With PET-OMAD-S (machine-learned potential), we obtain for the MgHg$_3$Te$_4$(11-20) surface (R3m) (6.9 Å thin film) a surface energy of 0.22 J/m².

Calculations on the La$_2$Pt$_3$NiIn$_2$(11-20) surface (P3m1) (4.6 Å thin film) with HISS (remark: doubtful: it includes the strain energy of another functional's geometry) yield a surface energy of 1.08 J/m².

Calculations on the Pt$_5$Al(10-10) surface (P-62m) (12.4 Å thin film) with r²SCAN+SOC (remark: doubtful: it includes the strain energy of another functional's geometry) yield a surface energy of 2.01 J/m².

Calculations on the Mg$_2$CdZnO$_4$(100) surface (I-42m) (7.1 Å thin film) with HSE (remark: doubtful: it includes the strain energy of another functional's geometry) yield a surface energy of 2.53 J/m².

Calculations on the MnCo$_3$(100) surface (I4/mmm) (3.5 Å thin film) with HSE (remark: doubtful: it includes the strain energy of another functional's geometry) yield a surface energy of 1.33 J/m².

Calculations on the ZrCuGa(010) surface (Pnma) (8.3 Å thin film) with MACE-MPA-0 (machine-learned potential) yield a surface energy of 1.62 J/m².

With rMS-RPBEl, we obtain for the (100) surface of BaNiSi (P4/nmm) (12.0 Å film) (remark: doubtful: it includes the strain energy of another functional's geometry) a surface energy of 0.71 J/m².

Calculations on the IrCu(001) surface (P4/nmm) (14.0 Å thin film) with HSE (remark: doubtful: it includes the strain energy of another functional's geometry) yield a surface energy of 4.05 J/m².

Calculations on the (101) surface of HfCuGe2 (P4/nmm) (3.5 Å film) with MS-B86bl (remark: doubtful: it includes the strain energy of another functional's geometry) yield a surface energy of 1.51 J/m².

With MACE-MPA-0 (machine-learned potential), we obtain for the Ca$_7$Pd$_2$Au$_2$(010) surface (Imm2) (15.2 Å thin film) a surface energy of 0.59 J/m².

Calculations on the (001) surface of YNi4Sn6 (I-42m) (9.3 Å film) with HSE (remark: doubtful: it includes the strain energy of another functional's geometry) yield a surface energy of 0.72 J/m².

Calculations on the TaPdZn$_2$(110) surface (P4/mmm) (8.1 Å thin film) with GGA-PBEsol yield a surface energy of 1.92 J/m².

Calculations on the AuCu$_5$Sn$_6$(11-20) surface (R-3) (10.8 Å thin film) with vdW-DF-cx (remark: doubtful: it includes the strain energy of another functional's geometry) yield a surface energy of 1.16 J/m².

With r²SCAN, we obtain for the Cs$_3$K$_2$AgSb$_2$(11-20) surface (R-3m) (9.3 Å thin film) a surface energy of 0.33 J/m².

With r²SCAN+rVV10, we obtain for the Y$_3$Rh$_2$NiIn$_3$(10-10) surface (P-62m) (6.4 Å thin film) (remark: doubtful: it includes the strain energy of another functional's geometry) a surface energy of 1.62 J/m².

Calculations on the La$_2$TaN$_3$O(100) surface (Immm) (5.9 Å thin film) with r²SCAN yield a surface energy of 1.56 J/m².

Calculations on the Ta$_3$W$_4$Cr(110) surface (P4/mmm) (4.5 Å thin film) with HSE (remark: doubtful: it includes the strain energy of another functional's geometry) yield a surface energy of 3.28 J/m².

With PET-OMAD-S (machine-learned potential), we obtain for the WAl(110) surface (Fd-3m) (8.8 Å thin film) a surface energy of 2.25 J/m².

Calculations on the TaGe$_2$(11-20) surface (P6$_2$22) (9.1 Å thin film) with GGA-PBEsol yield a surface energy of 1.69 J/m².

Calculations on the Zr$_3$Fe$_2$Cu(101) surface (P4/mmm) (8.9 Å thin film) with HSE (remark: doubtful: it includes the strain energy of another functional's geometry) yield a surface energy of 2.37 J/m².

Calculations on the (100) surface of YbRu2Si2 (I4/mmm) (6.2 Å film) with PET-OMat-S (machine-learned potential) yield a surface energy of 2.21 J/m².

Calculations on the (010) surface of HfAu5 (Cmmm) (12.0 Å film) with r²SCAN+D3(BJ) yield a surface energy of 1.40 J/m².

With GGA-PBEsol, we obtain for the (10-10) surface of Sc3AgAl3Ge2 (P-62m) (17.5 Å film) a surface energy of 1.28 J/m².

Calculations on the CaIrSn$_3$(100) surface (I4mm) (4.7 Å thin film) with GGA-PBEsol yield a surface energy of 0.72 J/m².